Computed values

- GaIn5N3Sb3 (Pmm2): DFT-PBEsol density 6.838 g/cc, mean NN distance 2.372 Å, a-axis lattice constant 3.449 Å, b 13.79 Å, unit-cell edge length c 5.369 Å, average distance from the N site to its 4 nearest neighbors 2.173 Å
- triclinic C16H30Si2 (P-1, No. 2), pressurized to 2 GPa: r²SCAN+D4 directional harmonic mean hole mass ⟨1/mh*⟩⁻¹ 2.553 mₑ
- CN6O (Pnma), +2.25% biaxial strain in the (001) plane, other dimensions held: DFT (LDA) (remark: doubtful: the differences between the cells may be largely numerical noise or rounding) electron band mass 3.42 mₑ
- monoclinic Hf4Co3Au (Pm, No. 6): DFT-PBEsol electronic density of states near the Fermi level (within about 0.2 eV) 0.702 states/eV per atom
- monoclinic Ru4PtNi (Cm, No. 8), ordered Cm structure with 38% unlike-atom pairs: DFT-HSE06 (remark: doubtful: it includes the strain energy of another functional's geometry) heat of formation 0.17 eV per atom
- orthorhombic TiGeO4 (Cmmm, No. 65): DFT-PBEsol (remark: without LO-TO splitting) top zone-centre optical mode 799 cm⁻¹
- tetragonal La5AgS8 (I-4, No. 82): vdW-DF-C09 computed minimum direct energy gap 1.833 eV
- tetragonal Sc3MnPd4 (P4/mmm, No. 123): DFT-PBEsol volume per atom 16.6 Å3/atom
- tetragonal Zr3Te (I-4, No. 82): PET-OMAD-S (machine-learned potential) compression modulus 110 GPa
- hexagonal Ti3Pd2PtIn3 (P-62m, No. 189), +3.6% [0001] uniaxial strain, lateral dimensions fixed: HISS (remark: doubtful) E_strained − E_unstrained 9.410 meV/atom, uniaxial stress (tension positive) 4.280 GPa
- orthorhombic IrCo3 (Imm2, No. 44), +0.8% equibiaxial strain in (001): MACE-MPA-0 (machine-learned potential) E_strained − E_unstrained 2.113 meV/atom, mean in-plane stress (negative in compression) 3.472 GPa
- triclinic Ni12AlAgCu2 (P-1, No. 2), +3% equibiaxial strain in (010): DFT-r2SCAN volume per atom 11.4 Å3/atom
- lonsdaleite (C) (P63/mmc, No. 194): DFT-HSE06 computed band gap Eg 4.35 eV; vs measured: C (diamond, Fd-3m): band gap = 5.4 eV (300 K)
- tetragonal Nb7Ti (I4/mmm, No. 139): DFT-PBEsol (remark: without LO-TO splitting) top zone-centre optical mode 228 cm⁻¹
- monoclinic InSnS3 (C2/m, No. 12), constrained to the InGeS3 lattice: GW (G0W0 from HSE06) computed band gap Eg 2.02 eV
- orthorhombic FeCo2Rh (Pnma, No. 62): PET-OMat-S (machine-learned potential) lowest zone-center optical phonon frequency (negative if imaginary) 73.74 cm⁻¹
- monoclinic Cs2KRbTe6 (Cm, No. 8): PET-OMAD-S (machine-learned potential) arithmetic mean of the Voigt and Reuss shear moduli 8.17 GPa, E_VRH 20.97 GPa, Voigt-Reuss-Hill Poisson ratio ν_VRH 0.284, longitudinal wave velocity of the polycrystalline aggregate 2.384 km/s, transverse elastic wave velocity in the polycrystal 1.310 km/s, ΘD (elastic) 126.8 K
- Cs4Au2PBi (Amm2): WC computed band gap Eg 0.86 eV
- OII-HfO2, +3% equibiaxial strain in (001): DFT (LDA) computed minimum direct energy gap 3.469 eV; vs measured: unstrained HfO2 (phase not stated): smallest direct gap = 5.9 eV
- rhombohedral CdSnO3 (R32, No. 155), ordered R3 structure with 75% unlike-atom pairs: DFT-r2SCAN configurational energy relative to the ordered R-3 structure containing 25% unlike pairs 45.10 meV/atom
- monoclinic C2H6Zn (P21/c, No. 14): optB88-vdW computed band gap Eg 4.22 eV
- monoclinic Hf2Zr2Se7Te (Cm, No. 8), pressurized to 6 GPa: HSE06+D3(BJ) computed band gap Eg 0.00 eV
- monoclinic CdHgZn2Te4 (Pm, No. 6), -2.4% equibiaxial strain in (001): r²SCANh computed minimum direct energy gap 1.416 eV
- rhombohedral Li7TaO6 (R3, No. 146), +1% equibiaxial strain in (10-10): DD-r²SCANH computed minimum direct energy gap 7.775 eV